Relaxed structures from a DFT study of randomly placed Re atoms on Mo sites in Mo (Im-3m); 6.0 per 100 lattice sites

They can include metastable forms, forms that only their symmetry keeps from distorting, and reference structures, such as a clean host or a free molecule. Many lattices were held, and may come from another functional. Learned potentials proposed many of the starting structures, and made any amorphous part.

A periodic cell (188 Mo and 12 Re atoms), relaxed in PBEsol with the lattice free:
200
Lattice="-3.1369 -6.2444 -12.4821 3.1301 -12.468 6.2325 -14.0396 -1.5549 4.6587" pbc="T T T"
Mo -4.694 -7.812 -10.927
Mo -6.255 -9.359 -9.371
Mo -3.133 -9.367 -9.369
Mo -6.255 -6.243 -9.37
Mo -3.138 -6.24 -9.36
Mo -1.572 -14.035 -7.798
Mo -7.82 -10.928 -7.815
Mo -4.694 -10.921 -7.828
Mo -1.571 -10.92 -7.808
Mo -14.06 -7.813 -7.823
Mo -10.939 -7.804 -7.811
Mo -7.814 -7.806 -7.812
Mo -4.688 -7.797 -7.806
Mo -4.691 -4.669 -7.807
Mo -6.25 -15.596 -6.256
Mo -3.131 -15.597 -6.262
Mo -12.496 -12.482 -6.267
Mo -9.375 -12.477 -6.257
Mo -6.252 -12.475 -6.255
Mo -3.13 -12.479 -6.25
Mo -15.613 -9.358 -6.261
Mo -12.494 -9.358 -6.26
Mo -6.249 -9.359 -6.253
Mo -3.129 -9.357 -6.253
Mo -12.494 -6.24 -6.256
Mo -6.252 -6.238 -6.253
Mo -9.374 -9.359 -6.248
Mo -9.371 -6.241 -6.249
Mo -3.128 -6.231 -6.24
Mo -7.802 -17.152 -4.694
Re -4.687 -17.158 -4.698
Mo -1.575 -17.159 -4.694
Mo -14.054 -14.038 -4.704
Mo -10.928 -14.039 -4.701
Mo -7.808 -14.035 -4.707
Mo -4.686 -14.044 -4.697
Mo -1.566 -14.036 -4.676
Mo -14.054 -10.917 -4.713
Mo -10.935 -10.91 -4.695
Mo -7.809 -10.917 -4.695
Mo -4.686 -10.916 -4.698
Mo -1.565 -10.915 -4.685
Mo -14.053 -7.798 -4.702
Mo -10.929 -7.783 -4.689
Mo -7.808 -7.798 -4.689
Mo -4.687 -7.799 -4.691
Mo -1.559 -7.796 -4.683
Mo -7.822 -4.681 -4.692
Mo -4.692 -4.677 -4.686
Mo -1.558 -4.68 -4.661
Mo -9.366 -18.713 -3.141
Mo -6.245 -18.711 -3.136
Mo -12.49 -15.594 -3.146
Mo -9.363 -15.589 -3.138
Mo -6.243 -15.594 -3.139
Mo -3.124 -15.595 -3.142
Mo 0.002 -15.592 -3.128
Mo -12.491 -12.479 -3.149
Mo -9.367 -12.473 -3.139
Mo -6.24 -12.479 -3.141
Mo -3.122 -12.474 -3.132
Mo -0.002 -12.472 -3.115
Mo -15.607 -9.352 -3.143
Mo -12.49 -9.356 -3.146
Mo -9.366 -9.353 -3.125
Mo -6.243 -9.358 -3.135
Mo -3.127 -9.352 -3.133
Mo -0.001 -9.355 -3.12
Mo -15.609 -6.234 -3.136
Mo -12.491 -6.233 -3.139
Mo -9.366 -6.236 -3.123
Mo -6.243 -6.235 -3.134
Mo -3.124 -6.235 -3.124
Mo -6.246 -3.117 -3.13
Mo -3.124 -3.113 -3.125
Mo -14.051 -17.152 -1.589
Mo -10.926 -17.155 -1.586
Mo -7.803 -17.15 -1.569
Mo -4.682 -17.149 -1.586
Mo -14.045 -14.03 -1.577
Mo -10.927 -14.028 -1.585
Mo -7.8 -14.028 -1.582
Mo -4.665 -14.028 -1.579
Re -1.558 -14.029 -1.568
Mo -14.045 -10.913 -1.589
Mo -10.926 -10.911 -1.579
Mo -7.802 -10.913 -1.578
Mo -4.681 -10.913 -1.574
Mo -1.563 -10.916 -1.566
Mo -14.047 -7.797 -1.578
Mo -10.927 -7.793 -1.577
Mo -7.799 -7.797 -1.572
Mo -4.687 -7.797 -1.568
Mo -1.564 -7.791 -1.563
Mo -14.048 -4.675 -1.576
Mo -10.926 -4.677 -1.581
Mo -7.798 -4.677 -1.574
Mo -4.673 -4.676 -1.568
Re -1.56 -4.681 -1.553
Mo -1.561 -1.575 -1.564
Mo -12.486 -18.713 -0.036
Mo -12.482 -15.59 -0.025
Mo -9.362 -15.583 -0.022
Mo -6.239 -15.588 -0.022
Mo -3.12 -15.589 -0.018
Mo 0.002 -15.579 -0.006
Mo -12.479 -12.468 -0.026
Mo -9.359 -12.457 -0.016
Mo -6.234 -12.472 -0.018
Mo -3.111 -12.471 -0.014
Re 0.002 -12.466 -0.006
Mo -12.47 -9.353 -0.026
Mo -6.252 -9.353 -0.013
Mo -3.125 -9.352 -0.007
Mo 0.002 -9.359 0.004
Re -9.361 -9.343 -0.017
Mo -12.473 -6.23 -0.018
Re -9.36 -6.244 -0.016
Mo -6.248 -6.235 -0.01
Mo -3.13 -6.234 -0.009
Mo 0.002 -6.244 -0.003
Mo -9.362 -3.135 -0.014
Mo -6.238 -3.115 -0.01
Mo -3.115 -3.113 -0.008
Mo 0.013 -3.121 -0.003
Mo -0.001 -0.009 -0.001
Mo -10.91 -17.151 1.532
Re -7.801 -17.145 1.541
Mo -10.923 -14.027 1.538
Mo -7.8 -14.038 1.541
Mo -4.677 -14.03 1.542
Mo -1.561 -14.024 1.536
Mo -10.919 -10.905 1.539
Mo -7.802 -10.918 1.541
Mo -4.68 -10.909 1.549
Mo -14.041 -7.796 1.537
Mo -10.923 -7.792 1.54
Mo -7.796 -7.796 1.544
Mo -14.038 -4.675 1.544
Mo -10.923 -4.677 1.548
Mo -7.797 -4.674 1.543
Mo -4.67 -4.669 1.549
Re -1.555 -4.676 1.539
Mo -7.801 -1.556 1.545
Mo 1.563 -14.028 1.552
Mo -1.551 -10.906 1.553
Mo -4.684 -7.794 1.561
Mo -1.56 -7.783 1.551
Mo -4.682 -1.546 1.552
Mo -12.492 -15.59 3.09
Mo -9.369 -15.584 3.094
Mo -6.237 -15.59 3.099
Mo -12.482 -12.471 3.098
Mo -9.361 -12.47 3.108
Mo -6.235 -12.473 3.104
Mo -3.115 -12.465 3.106
Mo 0.005 -12.459 3.099
Mo -12.482 -9.353 3.095
Mo -6.227 -9.352 3.102
Re 0.004 -9.351 3.114
Mo -9.354 -9.35 3.09
Mo -3.107 -9.347 3.113
Mo 0 -6.25 3.115
Mo -12.493 -6.231 3.101
Mo -9.363 -6.235 3.091
Mo -6.237 -6.229 3.108
Mo -3.118 -6.232 3.108
Mo -12.479 -3.111 3.099
Mo -9.357 -3.121 3.106
Mo -6.236 -3.112 3.112
Mo -10.932 -14.026 4.654
Mo -7.804 -14.031 4.659
Mo -4.68 -14.024 4.66
Mo -1.558 -14.022 4.656
Mo -10.919 -10.903 4.654
Mo -7.797 -10.91 4.658
Mo -4.677 -10.9 4.666
Mo -1.556 -10.909 4.676
Mo 1.566 -10.916 4.67
Mo -10.914 -7.782 4.652
Mo -7.787 -7.794 4.658
Re -4.68 -7.791 4.666
Mo -1.565 -7.792 4.669
Re -10.922 -4.675 4.658
Mo -7.809 -4.675 4.663
Mo -9.354 -15.573 6.212
Mo -12.462 -12.464 6.214
Re -9.359 -12.466 6.216
Mo -6.245 -12.474 6.221
Mo -3.122 -12.47 6.227
Mo 0.007 -12.471 6.221
Mo -12.474 -9.353 6.218
Mo -9.354 -9.358 6.213
Mo -6.233 -9.353 6.222
Mo -12.486 -6.237 6.216
Mo -10.919 -14.024 7.77
Mo -7.795 -14.031 7.776
Mo -10.925 -10.904 7.776
Mo -7.797 -10.912 7.781
Mo -9.354 -12.467 9.323

A periodic cell (188 Mo and 12 Re atoms), relaxed in PBEsol with the lattice free:
200
Lattice="0.0056 -6.2271 -12.4662 -12.4634 -6.234 3.1256 -6.2452 12.4951 -6.2508" pbc="T T T"
Mo -7.809 4.702 -17.156
Mo -12.476 3.137 -15.599
Mo -9.351 3.145 -15.6
Mo -6.241 3.14 -15.598
Mo -6.242 6.263 -15.605
Mo -10.914 4.704 -14.055
Mo -4.674 -1.558 -14.037
Mo -17.148 -1.531 -14.032
Mo -14.025 -1.536 -14.032
Mo -10.908 -1.544 -14.032
Mo -7.794 -1.547 -14.031
Mo -17.148 1.59 -14.044
Mo -14.034 1.586 -14.035
Mo -10.912 1.585 -14.04
Mo -7.795 1.577 -14.033
Mo -4.678 1.572 -14.037
Mo -7.801 4.699 -14.042
Mo -4.682 4.7 -14.033
Mo -15.588 -3.098 -12.466
Mo -12.469 -3.098 -12.468
Mo -9.343 -3.107 -12.465
Mo -6.228 -3.114 -12.467
Mo -3.115 -3.107 -12.465
Mo -15.587 0.027 -12.477
Mo -12.469 0.023 -12.492
Mo -9.351 0.019 -12.473
Mo -6.236 0.008 -12.473
Mo -3.119 0.011 -12.472
Mo -12.47 3.145 -12.483
Mo -9.352 3.145 -12.48
Mo -6.236 3.139 -12.476
Mo -15.591 3.151 -12.477
Mo -9.355 6.265 -12.485
Mo -6.237 6.259 -12.482
Mo -14.019 -7.783 -10.906
Mo -10.894 -7.794 -10.918
Mo -7.778 -7.793 -10.907
Re -4.667 -7.791 -10.91
Mo -14.024 -4.659 -10.906
Mo -10.901 -4.668 -10.91
Mo -7.784 -4.662 -10.907
Mo -4.67 -4.678 -10.918
Mo -1.558 -4.668 -10.912
Mo -4.675 -1.555 -10.912
Mo -14.024 -1.54 -10.917
Mo -10.909 -1.541 -10.913
Mo -7.794 -1.542 -10.907
Mo -1.557 -1.543 -10.908
Mo -17.145 1.589 -10.912
Mo -14.029 1.586 -10.92
Mo -10.913 1.583 -10.92
Mo -7.798 1.578 -10.916
Mo -4.679 1.579 -10.914
Mo -14.027 4.709 -10.921
Mo -10.912 4.707 -10.925
Mo -7.796 4.704 -10.922
Mo -4.68 4.709 -10.909
Mo -7.791 7.828 -10.926
Mo -9.342 -6.227 -9.357
Mo -6.229 -6.233 -9.361
Mo -3.112 -6.228 -9.354
Mo -12.467 -3.1 -9.352
Mo -6.233 -3.11 -9.352
Mo -15.586 0.024 -9.354
Mo -12.472 0.023 -9.361
Mo -6.234 0.018 -9.352
Mo -3.118 0.017 -9.35
Mo -15.589 3.143 -9.364
Mo -12.474 3.146 -9.36
Mo -9.352 3.145 -9.36
Mo -6.238 3.142 -9.358
Mo -3.121 3.138 -9.358
Mo -9.353 6.274 -9.362
Mo -6.241 6.268 -9.362
Mo -6.252 9.392 -9.366
Mo -12.464 -9.341 -9.347
Mo -9.346 -9.344 -9.342
Mo -12.463 -6.224 -9.349
Mo -15.583 -3.097 -9.349
Mo -9.352 -3.1 -9.346
Mo -3.112 -3.105 -9.343
Mo -9.353 0.02 -9.347
Mo -12.471 6.267 -9.346
Mo -10.901 -7.786 -7.794
Mo -7.783 -7.786 -7.791
Mo -14.021 -4.661 -7.791
Mo -10.906 -4.664 -7.788
Mo -7.791 -4.664 -7.79
Mo -4.671 -4.667 -7.795
Mo -1.551 -4.668 -7.787
Mo -14.027 -1.537 -7.794
Mo -10.911 -1.54 -7.784
Mo -7.793 -1.543 -7.787
Mo -4.676 -1.541 -7.787
Mo -1.561 -1.546 -7.79
Re -17.146 1.591 -7.797
Mo -14.037 1.589 -7.802
Mo -10.917 1.584 -7.795
Mo -7.796 1.578 -7.791
Mo -4.679 1.587 -7.789
Mo -17.146 4.703 -7.801
Mo -14.03 4.703 -7.802
Mo -10.909 4.708 -7.8
Mo -7.791 4.699 -7.8
Re -4.679 4.699 -7.8
Mo -10.916 7.831 -7.804
Mo -7.798 7.819 -7.807
Mo -4.684 7.815 -7.815
Mo -9.361 9.378 -6.26
Mo -6.247 9.375 -6.251
Mo -12.46 -9.344 -6.225
Mo -12.464 -6.223 -6.223
Mo -9.346 -6.224 -6.229
Mo -6.231 -6.232 -6.234
Mo -12.471 -3.104 -6.231
Mo -9.348 -3.104 -6.229
Mo -6.228 -3.111 -6.232
Mo -3.114 -3.111 -6.223
Mo 0.001 -3.11 -6.231
Mo -15.586 0.025 -6.237
Mo -12.474 0.027 -6.234
Mo -9.354 0.016 -6.22
Mo -6.237 0.018 -6.227
Mo -3.117 0.014 -6.229
Mo -15.598 3.143 -6.242
Mo -9.351 3.136 -6.243
Mo -6.236 3.138 -6.238
Mo -3.12 3.135 -6.239
Mo -12.477 3.157 -6.243
Mo -15.592 6.263 -6.243
Re -12.486 6.267 -6.233
Mo -9.368 6.261 -6.244
Mo -6.243 6.254 -6.243
Mo -10.902 -7.785 -4.667
Mo -14.027 -4.664 -4.668
Mo -10.905 -4.662 -4.66
Mo -7.781 -4.67 -4.671
Mo -4.665 -4.67 -4.67
Mo -7.792 -1.553 -4.673
Mo -1.555 -1.553 -4.679
Mo -14.031 -1.542 -4.673
Mo -10.914 -1.544 -4.661
Mo -4.674 -1.55 -4.665
Mo -14.031 1.588 -4.683
Mo -10.914 1.582 -4.678
Mo -7.795 1.572 -4.673
Mo -4.676 1.569 -4.664
Mo -17.149 4.706 -4.682
Mo -14.035 4.701 -4.681
Mo -10.914 4.7 -4.683
Mo -7.804 4.693 -4.685
Mo -4.675 4.69 -4.693
Mo -14.049 7.82 -4.684
Mo -10.924 7.832 -4.692
Mo -7.81 7.815 -4.688
Mo -4.683 7.809 -4.694
Mo -12.46 -6.221 -3.101
Mo -9.343 -6.223 -3.107
Mo -12.468 -3.103 -3.111
Mo -9.343 -3.097 -3.121
Mo -6.22 -3.11 -3.111
Re -3.104 -3.11 -3.118
Mo -15.577 0.019 -3.12
Mo -12.458 0.022 -3.117
Re -9.345 0.013 -3.115
Mo -6.239 0.006 -3.105
Mo -3.109 -0.005 -3.115
Mo -15.589 3.133 -3.118
Mo -12.472 3.144 -3.123
Mo -9.354 3.12 -3.121
Mo -6.238 3.125 -3.122
Mo -3.113 3.12 -3.125
Mo -9.37 6.249 -3.127
Mo -6.246 6.244 -3.127
Mo -3.119 6.24 -3.128
Mo -15.584 6.255 -3.128
Re -12.479 6.257 -3.137
Mo -7.793 -4.669 -1.554
Re -10.902 -1.556 -1.553
Mo -7.793 -1.555 -1.56
Mo -1.564 -1.554 -1.551
Mo -14.012 -1.542 -1.562
Mo -14.022 1.578 -1.559
Mo -10.902 1.561 -1.559
Mo -7.782 1.569 -1.561
Re -4.667 1.561 -1.561
Mo -1.559 1.561 -1.561
Mo -14.02 -4.668 -1.549
Mo -10.903 -4.662 -1.542
Mo -4.679 -1.548 -1.548
Re -12.462 -6.232 0.006
Mo -12.469 -3.123 0.005
Mo -9.345 -3.111 -0.001
Mo -6.234 -3.12 0.004
Mo -12.459 0.002 0
Mo -9.333 0.003 -0.009
Re -6.241 -0.002 0.001
Mo -3.12 0 -0.003
Mo -0.002 0.001 -0.008
Re -10.907 -4.674 1.563

A periodic cell (188 Mo and 12 Re atoms), relaxed in PBEsol with the lattice free:
200
Lattice="0 12.4698 6.235 0.0001 6.235 -12.47 -15.608 -0.0001 0.0001" pbc="T T T"
Mo -6.242 6.24 -12.462
Mo -14.047 7.791 -10.912
Mo -10.93 7.794 -10.911
Mo -7.807 7.791 -10.905
Mo -4.683 7.802 -10.91
Mo -1.56 7.784 -10.909
Mo -12.488 6.235 -9.352
Mo -9.36 6.234 -9.352
Mo -3.124 6.237 -9.35
Mo -0.007 6.252 -9.352
Mo -12.496 9.35 -9.357
Mo -9.365 9.354 -9.352
Mo -6.232 9.352 -9.354
Mo -3.108 9.351 -9.359
Mo -6.241 6.236 -9.338
Re -0.001 9.35 -9.35
Mo -9.362 12.467 -9.348
Mo -0.002 12.458 -9.346
Mo -14.046 4.684 -7.792
Mo -10.925 4.673 -7.795
Mo -7.806 4.672 -7.792
Mo -4.684 4.678 -7.782
Mo -1.561 4.684 -7.794
Mo -14.046 7.796 -7.79
Mo -10.927 7.791 -7.793
Mo -7.806 7.791 -7.791
Mo -4.679 7.795 -7.786
Mo -1.56 7.804 -7.79
Mo -14.056 10.912 -7.797
Mo -10.935 10.912 -7.793
Mo -7.798 10.909 -7.792
Mo -4.671 10.908 -7.817
Re -1.568 10.913 -7.794
Mo -14.047 14.028 -7.799
Mo -10.929 14.028 -7.792
Mo -7.806 14.03 -7.788
Mo -4.678 14.029 -7.803
Mo -1.557 14.02 -7.784
Mo -15.6 3.122 -6.239
Re -12.49 3.12 -6.238
Mo -9.374 3.118 -6.235
Mo -6.245 3.13 -6.229
Mo -3.116 3.117 -6.235
Mo -12.479 6.224 -6.227
Mo -9.353 6.235 -6.234
Re -6.241 6.235 -6.229
Mo -3.134 6.235 -6.226
Mo -0.005 6.246 -6.233
Mo -12.493 9.35 -6.237
Mo -6.237 9.34 -6.239
Mo -9.365 9.352 -6.235
Mo -3.121 9.354 -6.235
Mo -0.001 9.365 -6.244
Re -15.6 12.47 -6.24
Mo -12.495 12.482 -6.237
Mo -9.368 12.468 -6.225
Mo -6.233 12.465 -6.239
Mo -3.113 12.471 -6.239
Mo -15.598 15.574 -6.237
Re -12.495 15.588 -6.23
Mo -9.376 15.585 -6.234
Mo -6.242 15.59 -6.237
Mo -3.116 15.584 -6.238
Mo 0 18.696 -6.236
Mo -14.048 4.676 -4.673
Mo -10.925 4.677 -4.674
Mo -7.809 4.674 -4.676
Mo -4.682 4.675 -4.655
Mo -1.559 4.676 -4.676
Mo -14.044 7.791 -4.671
Mo -10.924 7.794 -4.673
Mo -7.806 7.799 -4.679
Mo -4.685 7.79 -4.66
Mo -1.562 7.806 -4.68
Mo -14.044 10.912 -4.678
Mo -10.929 10.913 -4.677
Mo -7.805 10.913 -4.68
Mo -4.68 10.909 -4.685
Mo -1.557 10.926 -4.693
Mo -14.056 14.03 -4.673
Mo -10.936 14.028 -4.675
Mo -7.801 14.027 -4.677
Mo -4.675 14.03 -4.678
Re -1.563 14.03 -4.677
Mo -14.049 17.146 -4.673
Mo -10.928 17.143 -4.674
Mo -7.805 17.142 -4.673
Mo -1.559 17.135 -4.678
Mo -4.681 17.15 -4.671
Mo -12.488 3.119 -3.127
Mo -9.364 3.114 -3.118
Mo -6.243 3.12 -3.114
Mo -3.117 3.117 -3.112
Mo -0.004 3.116 -3.115
Mo -12.487 6.235 -3.105
Mo -9.358 6.243 -3.114
Mo -6.243 6.236 -3.126
Mo -3.12 6.234 -3.115
Mo -0.007 6.238 -3.112
Mo -12.484 9.35 -3.113
Mo -9.362 9.368 -3.117
Mo -6.243 9.351 -3.119
Mo -3.123 9.351 -3.115
Mo -0.004 9.357 -3.128
Mo -12.479 12.47 -3.119
Re -9.359 12.465 -3.118
Mo -6.249 12.467 -3.12
Mo -3.128 12.467 -3.124
Mo 0.001 12.466 -3.132
Mo -15.605 15.594 -3.119
Mo -12.487 15.59 -3.114
Mo -9.368 15.573 -3.12
Mo -6.239 15.586 -3.117
Mo -3.119 15.586 -3.119
Mo -14.049 1.558 -1.559
Mo -10.925 1.559 -1.561
Mo -7.806 1.557 -1.559
Mo -4.682 1.577 -1.557
Mo -1.56 1.555 -1.559
Mo -14.054 4.676 -1.556
Mo -10.92 4.677 -1.559
Mo -7.794 4.677 -1.559
Mo -14.052 7.792 -1.557
Mo -10.922 7.796 -1.557
Mo -7.798 7.798 -1.563
Re -4.68 7.781 -1.56
Mo -1.565 7.795 -1.561
Mo -14.043 10.907 -1.56
Mo -10.925 10.911 -1.559
Mo -7.804 10.912 -1.559
Mo -4.688 10.892 -1.56
Mo -1.562 10.911 -1.572
Mo -14.047 14.03 -1.565
Mo -10.927 14.028 -1.561
Mo -7.805 14.03 -1.559
Mo -4.683 14.024 -1.56
Mo -1.559 14.029 -1.574
Re -4.681 4.687 -1.548
Mo -1.57 4.676 -1.548
Mo -9.365 -0.001 0.001
Mo -12.488 3.123 -0.006
Mo -9.361 3.117 0
Mo -6.244 3.119 0.002
Mo -3.119 3.117 0.003
Mo -0.004 3.115 0.013
Mo -15.602 6.234 0.009
Re -12.483 6.236 -0.001
Mo -9.368 6.235 0.002
Mo -6.25 6.235 -0.004
Mo -3.115 6.239 0.001
Mo -12.491 9.345 0.008
Mo -6.24 9.346 0.002
Mo -3.12 9.348 -0.001
Mo -9.363 9.353 0.001
Mo -0.003 9.352 -0.002
Mo -12.487 12.474 -0.002
Mo -9.365 12.471 -0.009
Mo -6.243 12.473 0
Mo -3.121 12.468 -0.006
Mo 0 12.471 -0.01
Re -4.677 4.679 1.547
Mo -4.686 7.785 1.544
Mo -1.555 14.027 1.549
Mo -14.052 4.676 1.561
Mo -10.922 4.675 1.56
Mo -7.797 4.674 1.562
Mo -1.567 4.672 1.574
Mo -14.043 7.796 1.559
Mo -10.925 7.792 1.562
Mo -7.808 7.795 1.562
Mo -1.558 7.793 1.567
Mo -14.048 10.912 1.559
Mo -10.927 10.91 1.56
Mo -7.806 10.914 1.559
Mo -4.682 10.906 1.558
Mo -1.559 10.912 1.555
Mo -14.048 14.029 1.556
Mo -10.929 14.029 1.556
Mo -7.809 14.029 1.555
Mo -4.682 14.031 1.559
Mo -12.49 6.234 3.108
Mo -6.24 6.235 3.112
Mo -3.12 6.238 3.113
Mo -0.002 9.346 3.119
Mo -12.484 9.353 3.126
Mo -9.361 9.354 3.121
Mo -6.243 9.351 3.116
Mo -3.126 9.352 3.112
Mo -12.489 12.47 3.116
Mo -9.359 12.47 3.113
Mo -6.241 12.473 3.119
Mo -3.123 12.472 3.115
Mo -0.007 12.468 3.115
Mo -14.045 10.91 4.673
Mo -10.928 10.911 4.679
Mo -7.808 10.912 4.677
Mo -4.686 10.92 4.675
Mo -1.559 10.902 4.674
Mo -12.485 12.463 6.233
Mo -3.123 12.467 6.233
